Simulation summary

Within PBEsol ΔSCF on r2SCAN+rVV10 geometries, a surface Si atom (bonded to 3 Si, and to C of the adsorbate; 2.0 Å below the adsorbate-free surface's top heavy atom) beside reacted InMe3 (split into C2H6ClIn (with Cl from the slab, with no bond to the surface) and CH3 (on Si)) on Cl-terminated Si(111) (one Cl per top-layer Si atom) (coverage 0.87 × 10¹⁴ cm⁻²) (remark: its lab check passed, but had no case like this; other products may be lower) is found to have a core-level Si 2p3/2 binding energy (from the vacuum level of the adsorbate-free surface, calibrated to one measured line) of 105.13 eV and a core-level Si 2p3/2 binding-energy shift (relative to the substrate's own line) of 0.00 eV.
A Si atom (in a molecule with no bond to the surface; bonded to 2 N and 2 C) of intact adsorbed SiMe2(NMe2)2 on amorphous SiO2 with 4.1 OH per nm² (coverage 0.69 per nm²) was studied in PBEsol ΔSCF on r2SCAN+rVV10 geometries (remark: its lab check passed, but had no case like this; one small patch, and a learned potential made the glass; the surface is metastable, as it has a lower form), where its core-level Si 2p3/2 binding energy (from the vacuum level of the adsorbate-free surface, calibrated to one measured line) equals 106.81 eV and its core-level Si 2p3/2 binding-energy shift (relative to the substrate's own line) equals -1.77 eV.